Calculated properties

According to PBEsol, the AgGaSeTe(010) surface (space group Cc) (film thickness 8.6 Å) has a surface formation energy of 0.3 J/m2.

According to LDA, the Mg₆SiSn₂(001) surface (space group Immm) (film thickness 14.0 Å) (remark: doubtful: it includes the strain energy of another functional's geometry) has a surface formation energy of 0.7 J/m2.

According to PBE+D3(BJ), the CuO(101) surface (space group P4₂/mmc) (film thickness 10.3 Å) (remark: doubtful: it includes the strain energy of another functional's geometry) has a surface formation energy of 1.0 J/m2.

At the r²SCAN level, the Ni₂InBi(100) surface (space group Pmn2₁) (film thickness 6.1 Å) (remark: doubtful: it includes the strain energy of another functional's geometry) shows a surface formation energy of 1.0 J/m2.

According to MACE-MPA-0 (machine-learned potential), the AlNO₄(100) surface (space group P2₁) (film thickness 3.9 Å) has a surface formation energy of 0.4 J/m2.

According to MACE-MPA-0 (machine-learned potential), the (010) surface of ZrTiO4 (space group Pc) (14.9 Å film) has a surface formation energy of 0.9 J/m2.

At the PBEsol level, the NiCo₂SiGe(11-20) surface (space group P3m1) (film thickness 5.7 Å) shows a surface formation energy of 2.0 J/m2.

According to PBEsol, the Ta₃CN₂(010) surface (space group Amm2) (film thickness 18.5 Å) (remark: doubtful: it includes the strain energy of another functional's geometry) has a surface formation energy of 3.4 J/m2.

At the PBEsol level, the Au(111) surface (film thickness 16.5 Å) shows a surface formation energy of 1.0 J/m2. Experimentally, Au (Fm-3m) has a mean surface energy of 1.41 J/m² (near melting point).

At the PBEsol level, the AlN(10-10) surface (film thickness 13.5 Å) (remark: doubtful: it includes the strain energy of another functional's geometry) shows a surface formation energy of 2.3 J/m2.

According to WC, the (110) surface of FeNiB (space group Fmmm) (7.1 Å film) (remark: doubtful: it includes the strain energy of another functional's geometry) has a surface formation energy of 2.7 J/m2.

At the r²SCAN level, the (11-20) surface of GaAl3As3Bi (space group R3m) (8.3 Å film) shows a surface formation energy of 0.6 J/m2.

At the PBE level, the Hf₂TiC₃(010) surface (space group Cmmm) (film thickness 20.3 Å) (remark: doubtful: it includes the strain energy of another functional's geometry) shows a surface formation energy of 1.8 J/m2.

At the SevenNet-0 (machine-learned potential) level, the Y₂Sc₂InN₅(110) surface (space group I4/mmm) (film thickness 9.5 Å) shows a surface formation energy of 0.8 J/m2.

At the PBE level, the Sn₄As₃(10-11) surface (space group R-3m) (film thickness 7.2 Å) shows a surface formation energy of 0.4 J/m2.

At the PBEsol level, the (11-20) surface of VGe2Sb (space group R3m) (3.6 Å film) shows a surface formation energy of 0.8 J/m2.

At the r²SCAN level, the (100) surface of PtNiSi2 (space group Pmn21) (7.0 Å film) shows a surface formation energy of 1.7 J/m2.

At the SevenNet-l3i5 (machine-learned potential) level, the Mg₂Pt₃O₈(0001) surface (space group R-3m) (film thickness 9.7 Å) shows a surface formation energy of 0.5 J/m2.

According to PBE, the TaNbCN(010) surface (space group Cm) (film thickness 9.0 Å) has a surface formation energy of 2.7 J/m2.

According to PET-OMat-S (machine-learned potential), the (111) surface of pyrite-type PtSb2 (space group Pa-3) (11.2 Å film) (remark: doubtful: the cells may differ in a second way, such as a distortion that only some of them made, so their differences needn't come from the stated change) has a surface formation energy of 0.9 J/m2.

At the BLYP level, the zircon LuVO₄(110) surface (film thickness 5.0 Å) (remark: doubtful: it includes the strain energy of another functional's geometry) shows a surface formation energy of 0.6 J/m2.

At the MACE-MPA-0 (machine-learned potential) level, the perovskite LaLuO₃(001) surface (film thickness 8.7 Å) shows a surface formation energy of 1.2 J/m2.

According to PBEsol, the orthorhombic PdSi(100) surface (film thickness 5.6 Å) (remark: doubtful: it includes the strain energy of another functional's geometry) has a surface formation energy of 1.9 J/m2.

At the PBEsol level, the (11-20) surface of CoAl2 (space group P-3m1) (4.1 Å film) shows a surface formation energy of 1.8 J/m2.

According to PET-MAD-S 1.6 (machine-learned potential), the (11-20) surface of KHgAs (space group P63/mmc) (9.0 Å film) has a surface formation energy of 0.4 J/m2.

At the vdW-DF level, the D022 VAl₃(100) surface (film thickness 3.8 Å) (remark: doubtful: it includes the strain energy of another functional's geometry) shows a surface formation energy of 1.8 J/m2.

At the PET-MAD-S 1.6 (machine-learned potential) level, the hexagonal Pd₂As(10-10) surface (film thickness 5.8 Å) shows a surface formation energy of 1.0 J/m2.

At the EAM (force field) level, the Mo₂Pt₃Pd(110) surface (space group Pmm2) (film thickness 9.0 Å) shows a surface formation energy of 1.9 J/m2.

At the PBEsol level, the LaPd₂Ge₂(100) surface (space group I4/mmm) (film thickness 6.5 Å) shows a surface formation energy of 1.4 J/m2.

At the CHGNet 0.3.0 (machine-learned potential) level, the BeZnO₂(110) surface (space group I-42d) (film thickness 7.5 Å) shows a surface formation energy of 0.8 J/m2.

At the r²SCAN level, the ZrTa₂C₃(010) surface (space group Pmmn) (film thickness 4.6 Å) (remark: doubtful: it includes the strain energy of another functional's geometry) shows a surface formation energy of 1.8 J/m2.

According to LDA, the (11-20) surface of SnGe4SeTe4 (space group R3m) (8.4 Å film) (remark: doubtful: it includes the strain energy of another functional's geometry) has a surface formation energy of 0.5 J/m2.